First-principles data

boundary diffusion of Pd in hcp Ru along the (10-11)[1-210] symmetric tilt boundary by RPBE (remark: the same calculation in r2SCAN missed its lab check) => segregation energy from the Ru lattice interior, most stable bulk site as reference (negative = stable segregation) -0.14 eV